Simulation summary

Within r²SCAN+rVV10, Fe_6/CoSi₂(111) (bare, Si-Co-Si-terminated) (putative global minimum, unreacted with the surface) (remark: this method missed its lab check; the flat form isn't level) is found to have a cluster binding energy per atom vs. separated adatoms on the surface (positive = bound) of -0.86 eV, an energy required to detach a single atom from the cluster onto the bare surface as an isolated adatom of -0.82 eV, a formation energy per metal atom (reference: bulk metal) of 0.19 eV, a cluster binding energy per atom with respect to atoms in vacuum (> 0 if bound) of 4.69 eV, a splitting energy into 4-atom + 2-atom adsorbed clusters of -0.76 eV and a splitting energy into 3-atom + 3-atom adsorbed clusters of -1.05 eV.
the dissociation of Ti(cyclo[CCHCHCHCH])* into Ti* and cyclo[CCHCHCHCH]* on the Si/Ti-terminated Ti₅Si₃(0001) surface was studied in rev-vdW-DF2 (remark: the saddle has no imaginary mode on a rigid slab), where its r(Ti···C) of the scissile bond in the transition structure equals 3.96 angstrom and its zero-point vibrational energy correction to the forward reaction barrier equals -0.02 eV.